First-principles data

Calculations on Li2B2Se5 (No. 15) with r2SCAN+rVV10 yield a bulk elastic modulus of 49 GPa.
Calculations on CrRh3 (Pm-3m) with r2SCAN+DMFT at 600 K with a fixed double counting yield a relative DMFT spectral weight of the magnetic ions at the poorer gap edge (taken as 0 for no gap or a gap set by a wide band) of 0.00 %.
With DFT-r2SCAN, we obtain for MnFePd6 (No. 123) a bulk elastic modulus of 175 GPa.
With DFT-r2SCAN, we obtain for MnS (P63/mmc) a modulus of elasticity in shear of 41 GPa and a Young's modulus (Y) of 105 GPa.